DFT results

Formula  System  Functional  Remark  Stable charge state at the VBM of amorphous In₂O₃ [e]  Stable charge state with the Fermi level at the conduction band minimum of a-In₂O₃ [e]
extra O atom at an interstitial site near the amorphous HfO₂/amorphous In₂O₃ interface  2.5 Å into the amorphous HfO2 from interface 1, bonded to 2 Hf + 1 O at charge +2, bonded to 3 Hf at charge -2  HISS  one site in one model; shallow levels aren't counted; includes a wider rearrangement of the stack; the defect moves or rebonds away from this site; its depth differs with its charge  2  -2